Calculated properties

Crystal  Space group  System  Theory  Remark  Result
Nb3AlC  Cmcm, no. 63  -  HSE  -  density of states within about 0.4 eV of the Fermi level 0.357 states/eV per atom
ScSe  P63/mmc  neutral Sc vacancy, 32-atom cell  HISS  -  density of states within about 0.4 eV of the Fermi level 0.340 states/eV per atom
Ca5InGa2  Fmmm, no. 69  neutral interstitial In (In_i), 32 atoms/cell  GGA-PBEsol  -  density of states within about 0.4 eV of the Fermi level 0.758 states/eV per atom
TaMo2CrN2  P4mm, no. 99  neutral Ta on the Cr site (TaCr), 24 atoms/cell  r²SCAN  -  density of states within about 0.4 eV of the Fermi level 0.339 states/eV per atom; spin polarisation near the Fermi level 15.91 %; net spin moment of the cell 6.409 μB; largest spin moment on one atom 2.569 μB
PbPdO2  Imma, no. 74  neutral Pb on the Pd site (PbPd), 32 atoms/cell  r²SCAN  doubtful: the average over energy may be far from the value at the Fermi level itself, and can even change the other way  density of states within about 0.4 eV of the Fermi level 0.065 states/eV per atom
Pt2Se3  C2/m, no. 12  neutral interstitial Se (Se_i), 30 atoms/cell  LDA  -  density of states within about 0.4 eV of the Fermi level 0.290 states/eV per atom
Nb2MoAl2  P-1, no. 2  -  GGA-PBEsol  -  density of states within about 0.4 eV of the Fermi level 0.687 states/eV per atom
MgSc3Au2  Pmc21, no. 26  -  LAK  -  density of states within about 0.4 eV of the Fermi level 0.596 states/eV per atom
Y2Pt6P  C2/m, no. 12  neutral interstitial P (P_i), 36 atoms/cell  r²SCAN  -  density of states within about 0.4 eV of the Fermi level 0.386 states/eV per atom
Mg2Sn5  P4/mbm  -  HSE  doubtful  density of states within about 0.4 eV of the Fermi level 0.406 states/eV per atom
Bi2Te3-type In2Te3  R-3m  -  MS-B86bl  -  density of states within about 0.4 eV of the Fermi level 0.336 states/eV per atom
CrSnO2  P63/mmc  neutral Cr interstitial, 32-atom cell  LDA  -  density of states within about 0.4 eV of the Fermi level 0.210 states/eV per atom; spin polarisation near the Fermi level 12.77 %; net spin moment of the cell 26.83 μB; largest spin moment on one atom 3.179 μB
V4N3  I4/mmm, no. 139  -  LDA  -  density of states within about 0.4 eV of the Fermi level 0.663 states/eV per atom
Cu2Sb2Se5  -  neutral Sb vacancy (VSb) in a sheet, 36 atoms/cell  r2SCAN+SOC  -  density of states within about 0.4 eV of the Fermi level 0.448 states/eV per atom
MoReS3Se  Pmm2, no. 25  Ga replacing Re (GaRe) (next to 4 S and 2 Se), on 1 of 4 sublattice sites  r²SCAN  -  density of states within about 0.4 eV of the Fermi level 0.394 states/eV per atom
Ni3In  P63/mmc, no. 194  Ru replacing In (RuIn), on 1 of 6 sublattice sites  r²SCAN  -  density of states within about 0.4 eV of the Fermi level 0.891 states/eV per atom; spin polarisation near the Fermi level -40.02 %; net spin moment of the cell 8.32 μB; largest spin moment on one atom 1.403 μB
CrIr2Rh  I4/mmm, no. 139  neutral Cr vacancy (VCr), 32 atoms/cell  HSE  -  density of states within about 0.4 eV of the Fermi level 0.690 states/eV per atom; spin polarisation near the Fermi level 18.44 %; net spin moment of the cell 18.01 μB; largest spin moment on one atom 3.218 μB
Ti3In  Fm-3m, no. 225  -  BEEF-vdW  -  density of states within about 0.4 eV of the Fermi level 1.299 states/eV per atom; spin polarisation near the Fermi level -12.34 %; largest spin moment on one atom 1.075 μB
CsCl-type RhIn  -  Mg replacing In (MgIn), on 1 of 16 sublattice sites  r²SCAN  -  density of states within about 0.4 eV of the Fermi level 0.438 states/eV per atom
V2Pd2C  R-3m, no. 166  neutral Pd vacancy (Vac_Pd), 35 atoms/cell  GGA-PBEsol  -  density of states within about 0.4 eV of the Fermi level 0.891 states/eV per atom
B2 PdIn  -  Ca replacing Pd (CaPd), on 1 of 16 sublattice sites  GGA-PBEsol  -  density of states within about 0.4 eV of the Fermi level 0.378 states/eV per atom
BaCa2Au2  Cmc21, no. 36  neutral Au vacancy (VAu) (7-fold site), 30 atoms/cell  MS2  -  density of states within about 0.4 eV of the Fermi level 0.715 states/eV per atom
Ru7Ir3  P-6m2  -  PBEsol+SOC  -  density of states within about 0.4 eV of the Fermi level 0.890 states/eV per atom
MgRh4Se8  F-43m  -  GGA-PBEsol  -  density of states within about 0.4 eV of the Fermi level 0.617 states/eV per atom; elastic constant C11 60.63 GPa; elastic constant C12 47.21 GPa; elastic constant C44 -13.43 GPa
Ti6V2CN3  Cm, no. 8  -  r2SCAN+rVV10  -  density of states within about 0.4 eV of the Fermi level 0.611 states/eV per atom
SrCa2YPt  P4/mmm, no. 123  neutral Ca on the Y site (CaY), 30 atoms/cell  HISS  -  density of states within about 0.4 eV of the Fermi level 0.645 states/eV per atom
Hf5GaSb3  P63/mcm  Bi substituting for Sb, 1 in 12  HSEsol  -  density of states within about 0.4 eV of the Fermi level 0.319 states/eV per atom
Ta3B4  Immm, no. 71  Cu replacing Ta (CuTa) (7-fold site), on 1 of 15 sublattice sites  r²SCAN  -  density of states within about 0.4 eV of the Fermi level 0.207 states/eV per atom
HfTi4C2N3  I4mm, no. 107  -  r²SCAN  -  density of states within about 0.4 eV of the Fermi level 0.311 states/eV per atom
Zn2Ag3  C2/m, no. 12  -  GGA-PBEsol  -  density of states within about 0.4 eV of the Fermi level 0.245 states/eV per atom
Ti2NbSn  P4/mmm, no. 123  Mo replacing Ti (MoTi), on 1 of 16 sublattice sites  OFR2  -  density of states within about 0.4 eV of the Fermi level 0.823 states/eV per atom
ZrPd6Zn  P4/mmm, no. 123  neutral Zn vacancy (VZn), 32 atoms/cell  GGA-PBEsol  -  density of states within about 0.4 eV of the Fermi level 0.726 states/eV per atom